We ran r2SCAN molecular dynamics on the recoil ejection of GeH2 from the surface of Si0.5Ge0.5(100)-(2×1), with one H on each dimer atom, then modified (added HCl: 4.9 per nm²) (kick along the outward normal to the group GeH2 as a whole, which has 1 Ge-Si and 1 Ge-Ge bonds to the surface and whose Ge lies 3.36 Å below the highest atom, 1.22 nm² cell at 0 K, one trajectory after a recoil of 5.831 eV) and found that its gain in potential energy (at 13.99 fs) is 0.82 eV, its gain in potential energy (at 29.39 fs) is 2.20 eV, its gain in potential energy (at 49.19 fs) is 3.51 eV, its gain in potential energy (at 77.79 fs) is 4.40 eV, its gain in potential energy (at 123.2 fs) is 4.65 eV and its gain in potential energy (at 180.55 fs) is 4.56 eV.
We ran HSE06 on r2SCAN geometries on an additional molybdenum atom in the amorphous GeSe2 matrix (charge +3, Fermi level at mid-gap, mean over cells' lowest sites) (remark: not checked against measurements; a learned potential made the glass; the guest binds to a flaw of the glass in some cells; the glass settled further in some cells; charge or spin leaves the guest in some cells) and found that its solution energy (against a free Mo atom) is -2.98 eV.
We ran r2SCAN+rVV10 on perovskite SrTiO3 with 1 Zr for Ti in 4 formula units ((110) film at +2% biaxial strain, space group P1, pseudocubic axes a ≤ b) (remark: not checked against measurements; for one orientation of the dopants; omits the quantum motion that keeps real SrTiO3 non-polar; includes local shifts around the defects) and found that its mean polar displacement of Ti along a is 0.062 Å, its mean polar displacement of Ti along b is 0.068 Å and its mean polar displacement of Ti along c is 0.106 Å.
We ran harmonic transition-state theory on RPBE//rev-vdW-DF2 on CH3CH2CH2CH2(ads) → CH3CH2CH2CH(ads) + H(ads) on the Ni(111) surface and found that its log10 of the forward rate constant in s⁻¹ (200 °C) is 9.4, its log10 of the forward rate constant in s⁻¹ (300 °C) is 10.1, its log10 of the forward rate constant in s⁻¹ (400 °C) is 10.6 and its log10 of the backward rate constant in s⁻¹ (300 °C, per site at unit coverages) is 7.3.
We ran HSE06 on C_i diffusion in o-HfO2 [Pca2_1, #29] (path: the lowest for long-range travel along one line, charge +4) (remark: a rival form or path lies close; not checked against measurements) and found that its lowest principal value of the saddle's elastic dipole less the ground state's orientation average (positive if it expands the crystal) is -11.5 eV, its middle principal value of the saddle's elastic dipole less the ground state's orientation average (positive if it expands the crystal) is -7.6 eV and its highest principal value of the saddle's elastic dipole less the ground state's orientation average (positive if it expands the crystal) is 7.5 eV.
We ran r2SCAN-D4//ωB97X-D3(BJ) on the gas-phase ion-pair formation e⁻ + YHCl2 → YHCl⁺ + Cl⁻ + e⁻ (remark: not checked against measurements) and found that its thermochemical threshold energy at 0 K is 8.15 eV.
When polar orthorhombic (Pca21) Hf0.5Zr0.5O2 with Cd on 3.12% of the cation sites and compensating vacancies on 1.56% of the O sites (stress-free, one quasi-random Zr16Hf15CdO63 cell, uniform polarization reversal through the tetragonal structure) is calculated with r²SCAN (remark: the same calculation in r2SCAN+rVV10 missed its lab check; real films switch at far lower fields), the intrinsic coercive field from the path's steepest slope (forward) is 11.2 MV/cm and the intrinsic coercive field from the path's steepest slope (backward) is 9.8 MV/cm.
When an In atom (neighbours O at 2.04, 2.11, 2.16, 2.16 and 2.18 Å; nearest metal Ga at 3.09 Å; 2.27 Å from the defect) at an O vacancy (charge +1; the missing O was bonded to 2 In and 2 Ga; nearest metals In at 1.8 Å, Ga at 2.0 Å, In at 2.3 Å, Ga at 2.8 Å and Ga at 3.4 Å) in amorphous indium gallium oxide with an atomic In:Ga ratio of 2:1 is calculated with HSE06 on r2SCAN geometries (remark: not checked against measurements; a learned potential made the glass; it may ionize in a larger cell; this method's Ga and In couplings were 30 to 70% too small in two measured radicals; the isotropic part lacks core polarization; this form is never the stable one in HSE06), the isotropic ¹¹⁵In hyperfine coupling is 405 MHz, the principal ¹¹⁵In hyperfine value (smallest in size) is 384 MHz, the principal ¹¹⁵In hyperfine value (middle in size) is 386 MHz and the principal ¹¹⁵In hyperfine value (largest in size) is 445 MHz.
We ran r²SCAN on Al0.75Sc0.25N in the flat-layer P6_3/mmc-type hexagonal structure (planarity imposed), cation sites 18.8% occupied by Si and 6.25% vacant for charge neutrality (stress-free, one quasi-random Al24Sc12Si9N48 cell) (remark: the same calculation in HSE06 missed its lab check) and found that its calculated band gap (counting any defect levels) is 2.29 eV.
When an O atom (bonded to 3 In; to 4 In without the defect; 1.87 Å from the defect) at an O vacancy (charge +2; the missing O was bonded to 4 In; nearest metals In at 1.8 Å, In at 2.3 Å, In at 2.7 Å, In at 2.7 Å and In at 3.4 Å) in amorphous indium zinc oxide with an atomic In:Zn ratio of 1:1 is calculated with LAK on r2SCAN geometries (remark: such values missed their lab check; a learned potential made the glass; the structure isn't a minimum in HSE06; includes a lasting rearrangement of the glass), the quadrupole coupling C_Q of ¹⁷O is 3.39 MHz.
When Cu(100) under 1.5% of biaxial tension is calculated with GGA-PBEsol, the work function is 4.61 eV.
We ran ωB97M-V//ωB97X-D3(BJ) on the gas-phase dissociative ionization e⁻ + PH2(NHMe) → PH2 + NHMe⁺ (rearranged) + 2 e⁻ (remark: not checked against measurements) and found that its thermochemical threshold energy at 0 K is 9.03 eV.
When the reaction H(g) → H(surface) on aluminum (110) surface, bare before adsorption, with 8.9 × 10¹⁴ H atoms/cm² adsorbed (0.90 nm² cell) is calculated with RPBE//r2SCAN+rVV10 (remark: r2SCAN+rVV10 missed its lab check; a rebuilt layer, which a real surface needn't reach), the mean reaction energy (from zero up to this coverage) is -2.18 eV.
When the ionization equilibrium [Zn(C2H4NO2)(H2O)4]⁺ ⇌ H⁺ + [Zn(C2H4NO2)(OH)(H2O)3] in aqueous media (ligand, in any protonation state: glycinate) is calculated with ωB97M-V/SMD//B3LYP-D4 with 12 explicit outer waters (remark: this method missed its lab check; the method's mean absolute error on like measurements is 1.6 log units), the pKa at 25 °C is 9.3 and the standard Gibbs energy of reaction at 25 °C is 52.9 kJ/mol.
When layered hexagonal (held flat) GaN with Lu on 16.7% of the cation sites (clamped to the wurtzite phase's (0001) plane at -1% biaxial strain, one quasi-random Ga40Lu8N48 cell) is calculated with GGA-PBEsol (remark: not checked against measurements), the lattice constant a is 3.236 Å and the lattice constant c is 5.216 Å.
We ran HSE06 on r2SCAN geometries on an O atom (bonded to 1 In and 3 Zn; 3.78 Å from the defect) at interstitial H (charge -1; as a hydroxyl; nearest metals Zn at 2.3 Å, In at 2.6 Å, Ga at 2.7 Å, In at 2.8 Å and Ga at 2.8 Å) in amorphous 1:1:4 indium-gallium-zinc oxide (remark: such values missed their lab check; a learned potential made the glass; it may ionize in a larger cell; metals trap two of the electrons, and in HSE06 such forms are almost never as stable as charge +1) and found that its quadrupole coupling C_Q of ¹⁷O is 3.18 MHz.
We ran ωB97M-V//PBE0-D3(BJ) on the gas-phase reaction SnMe3(OiPr) → SnHMe3 + Me2CO (remark: not checked against measurements) and found that its reaction enthalpy at 298 K is 80.1 kJ/mol, its Gibbs energy of reaction at 298 K and 1 bar is 30 kJ/mol, its Gibbs energy of reaction at 500 K and 1 bar is -5 kJ/mol and its Gibbs energy of reaction at 700 K and 1 bar is -41 kJ/mol.
When C_Zr in monoclinic HfZrO4 [P2_1, #4] (an ordered alloy) is calculated with r2SCAN with HSE06 band edges + a polaron self-interaction correction, the zero phonon line (electron capture at charge +1) is 4.72 eV, the relaxation energy (electron capture at charge +1) is 1.17 eV, the mean phonon energy (electron capture at charge +1) is 58 meV, the lower bound on the Huang Rhys factor (electron capture at charge +1) is 20.3, the classical barrier to nonradiative capture (electron capture at charge +1) is 2.69 eV and the emission width at 300 K (electron capture at charge +1) is 0.68 eV.
We ran r2SCAN + T-matrix and Boltzmann transport on P_Al in zinc-blende AlSb (neutral) (remark: this method missed its lab check) and found that its threshold defect concentration (lowering the lattice thermal conductivity at 300 K by 10%) is 2.3e+18 cm⁻³ and its threshold defect concentration (lowering the lattice thermal conductivity at 300 K by 50%) is 3.4e+19 cm⁻³.
We ran r2SCAN+rVV10 on the reaction O-H* + O-Hf(NEtMe)3* → (O)2Hf(NEtMe)2* + HNEtMe (later ligand exchange; following O-H* + Hf(NEtMe)4 → O-Hf(NEtMe)3* + HNEtMe; the grafted Hf is bonded to one O and two OH of the surface) on hydroxylated (0001) surface of α-Al2O3 with a bridging OH density of 15.3 nm⁻² (1.37 nm² cell) (remark: not checked against measurements) and found that its reaction energy (to the separated products) is 0.77 eV, its reaction energy (to the separated products, at the best site found) is 0.18 eV, its reaction energy (to the adsorbed products, before desorption) is -0.25 eV and its desorption energy of the gaseous product is 1.02 eV.
When Ti on Mo's site in 2H-MoS2 [P63/mmc] (in the growth that favours it most, with chemical potentials relative to the elements of -3.15 eV for Ti and -1.56 eV for Mo) is calculated with r2SCAN+rVV10 with HSE06 band edges (remark: not checked against measurements), the formation energy with Fermi level at valence band top (charge -1) is 1.42 eV, the formation energy with Fermi level at valence band top (charge -2) is 2.30 eV and the formation energy with Fermi level in mid gap is 0.68 eV.
We ran harmonic transition-state theory on rev-vdW-DF2 on the surface reaction Mo(NH2)(CO)2(ads) → Mo(NH2)(CO)(ads) + CO(ads) on Mo/N-terminated β-Mo2N(001) (remark: this method missed its lab check on barriers) and found that its log10 of the backward rate constant in s⁻¹ (300 °C, per site at unit coverages) is 7.7.
We ran r²SCAN on AlN:Hf,C (layered hexagonal, planarity enforced, Hf = 4.17% of cations, C = 4.17% of anions) (stress-free, one quasi-random Al46Hf2C2N46 cell) (remark: not checked against measurements) and found that its energy relative to the wurtzite phase is 208.2 meV per formula unit.
We ran PBEsol + SOC + Landauer transport on Cu at the Σ5 (210)[001] symmetric tilt grain boundary of Ir (fcc) (substituting for Ir, 3.03 solute atoms per nm²) (remark: the same calculation in r2SCAN missed its lab check on pure metals' clean boundaries; may not be converged) and found that its specific resistance added to the clean boundary's is 0.264 fΩ m², its specific resistance is 0.761 fΩ m², its mean electron reflection probability is 59.8 % and its Landauer conductance per area is 0.7863 ×10¹⁵ S/m².